cubic La2P (space group #225); r2SCAN+rVV10; crystal density: 5.93 g cm⁻³; energy relative to competing phases: 125 meV atom⁻¹; cohesion energy: 5.09 eV atom⁻¹; D(EF): 0.60 per eV per atom
orthorhombic NiRh2Sb3Te3 (space group #31); r²SCAN; energy relative to competing phases: 29 meV atom⁻¹
orthorhombic VIrGe (space group #62), spin polarisation off; r²SCAN; crystal density: 12.11 g cm⁻³; cohesion energy: 5.57 eV atom⁻¹; D(EF): 0.44 per eV per atom
orthorhombic WO2Cl2(100) slab (space group #26); r2SCAN+rVV10; semilocal electron affinity χ = E_vac − EC: 5.83 eV; ionisation energy I at the semilocal level: 8.34 eV